First-principles data

HfTa2Ga4 (space group I4/mmm, #139)
functional: r2SCAN
ε1 at 633 nm: 3.0
imaginary relative permittivity (2nk) at 633 nm: 21

Zr2Rh2Ga (space group Immm, #71)
functional: r2SCAN
ε1 at 633 nm: -1.0
imaginary relative permittivity (2nk) at 633 nm: 17

ordered Ba0.5Sr0.5CaIn (space group P-3m1, #164)
functional: r2SCAN
ε1 at 633 nm: -6.5
imaginary relative permittivity (2nk) at 633 nm: 16

MgRh2Zn (space group Fm-3m)
functional: r2SCAN
ε1 at 633 nm: -2.8
imaginary relative permittivity (2nk) at 633 nm: 9.0